First-principles data

HfPb2GeO8 in Cmm2
functional: HSE06
remark: doubtful: it includes the strain energy of another functional's geometry
formation energy: -1.71 eV/atom

CdSbP in C2
functional: optB88-vdW
remark: doubtful: it includes the strain energy of another functional's geometry
formation energy: 0.00 eV/atom

PdCu3 in P63/mmc
functional: r2SCAN+rVV10
density of states within about 0.2 eV of the Fermi level: 0.316 states/eV per atom
energy relative to the I4/mmm structure: -0.97 meV/atom

MgCdPbZnSe4 in I-4, +1% uniaxial strain along [110]
functional: HSE12s
calculated band gap: 1.90 eV